Computed values

| formula | symmetry | system | functional | remark | result |
|---|---|---|---|---|---|
| TiNbN2 | Pmm2, #25 | Ta dopant on a Nb site, 1 in 8 | PBE | - | DOS within ~0.4 eV of EF 0.574 states/eV per atom |
| PdSe | P-3m1 | neutral Pd vacancy, 36-atom cell | PBEsol | - | DOS within ~0.4 eV of EF 0.550 states/eV per atom |
| B20 NiSi | P213 | In substituting for Si, 25% In | r2SCAN | - | DOS within ~0.4 eV of EF 0.334 states/eV per atom |
| Zr3Cu4Si2 | P31m | In substituting for Si, 1 in 6 | LDA | - | DOS within ~0.4 eV of EF 0.434 states/eV per atom |
| Zr4Co7Si6 | Im-3m, #229 | neutral vacant Zr site, 34-atom cell | PBEsol | - | DOS within ~0.4 eV of EF 0.499 states/eV per atom |
| Sn2SiGe3 | P3m1 | P substituting for Ge (next to 1 Si and 3 Sn), 1 in 12 | LDA | - | DOS within ~0.4 eV of EF 0.144 states/eV per atom |
| WAl5 | P6322 | neutral W vacancy, 48-atom cell | r²SCAN+rVV10 | - | DOS within ~0.4 eV of EF 0.215 states/eV per atom |
| SnPt3S2Se6 | P3m1, #156 | - | LDA | - | DOS within ~0.4 eV of EF 0.167 states/eV per atom |
| Li2AuAlAs2 | R3m, #160 | - | PBE+D3(BJ) | - | DOS within ~0.4 eV of EF 0.121 states/eV per atom |
| TaSi5C6 | P3m1 | - | MS2 | doubtful: the average over energy may be far from the value at the Fermi level itself, and can even change the other way | DOS within ~0.4 eV of EF 0.175 states/eV per atom |
| Zr2Ti2CN3 | R-3m | F substituting for N (next to 3 Ti and 3 Zr), 1 in 12 | LDA | - | DOS within ~0.4 eV of EF 0.341 states/eV per atom |
| ZrNbCN | P4/mmm, #123 | neutral vacant C site, 32-atom cell | r2SCAN | - | DOS within ~0.4 eV of EF 0.361 states/eV per atom |
| HfTe2 | P-3m1, #164 | neutral Li interstitial, under +1.2% of biaxial strain in the (0001) plane, 27-atom cell | PBE+D3(BJ) | - | DOS within ~0.4 eV of EF 0.288 states/eV per atom |
| PtCu3Sn4 | P2/m, #10 | - | PBE | - | DOS within ~0.4 eV of EF 0.368 states/eV per atom |
| Nb8CN7 | P-3m1, #164 | - | PBE | - | DOS within ~0.4 eV of EF 0.276 states/eV per atom |
| Ni8GeSi3 | Pm, #6 | Au dopant on a Ni site (site 7 of 8), 6.25% Au | PBE | - | DOS within ~0.4 eV of EF 0.443 states/eV per atom |
| Nb2W2Se5Te3 | P3m1, #156 | I dopant on a Te site (site 1 of 3), 1 in 9 | r²SCAN+rVV10 | doubtful: the average over energy may be far from the value at the Fermi level itself, and can even change the other way | DOS within ~0.4 eV of EF 0.454 states/eV per atom |
| MgGePb2N4 | I-4, #82 | In dopant on a Ge site, 1 in 4 | PBEsol | - | DOS within ~0.4 eV of EF 0.234 states/eV per atom |
| Ti2HfCN2 | P3m1, #156 | neutral vacant Hf site, 24-atom cell | PBEsol | - | DOS within ~0.4 eV of EF 0.263 states/eV per atom |
| AlCu | R-3m, #166 | Pd dopant on a Cu site, 1 in 16 | PBEsol | - | DOS within ~0.4 eV of EF 0.320 states/eV per atom |
| La2Pd2Cd | P4/mbm, #127 | - | PBEsol | - | DOS within ~0.4 eV of EF 0.648 states/eV per atom |
| NbSiC2 | P3m1, #156 | P dopant on a C site (site 1 of 6), 1 in 18 | PBE | doubtful: the average over energy may be far from the value at the Fermi level itself, and can even change the other way | DOS within ~0.4 eV of EF 0.328 states/eV per atom |
| Zr6CuBi2 | P-62m | - | PW91 | - | DOS within ~0.4 eV of EF 0.824 states/eV per atom |
| Pd2Ge | P31m, #157 | Ga dopant on a Ge site (site 1 of 2), 1 in 9 | PBEsol | - | DOS within ~0.4 eV of EF 0.267 states/eV per atom |
| La2Ir2I | P63/mmc | - | optB88-vdW | - | DOS within ~0.4 eV of EF 0.612 states/eV per atom |
| SrIr2 | I41/amd, #141 | under -1% of biaxial strain in the (001) plane | r2SCAN | - | DOS within ~0.4 eV of EF 0.889 states/eV per atom |
| Hf3Se5Te | P3m1, #156 | neutral vacant Hf site (site 1 of 3), 36-atom cell | PBE+D3(BJ) | - | DOS within ~0.4 eV of EF 0.206 states/eV per atom |
| Ta3Nb3C4N2 | C2, #5 | - | LDA | - | DOS within ~0.4 eV of EF 0.431 states/eV per atom |
| VMoO5 | P4/n | N substituting for O (1-fold site), 10% N | LDA | - | DOS within ~0.4 eV of EF 0.142 states/eV per atom; spin polarization P close to the Fermi level 14.84 %; net μ_spin per cell 0.488 μB; max. atomic spin moment ms 0.281 μB |
| CuPd2PAs | Pmm2, #25 | - | LDA | - | DOS within ~0.4 eV of EF 0.583 states/eV per atom |
| Nb2RuWO8 | P-1, #2 | - | rSCAN | - | DOS within ~0.4 eV of EF 0.631 states/eV per atom |
| LiPt7 | Fm-3m, #225 | Ag dopant on a Pt site (next to 2 Li and 10 Pt), 1 in 28 | r2SCAN | doubtful: the cell isn't fully relaxed | DOS within ~0.4 eV of EF 0.941 states/eV per atom |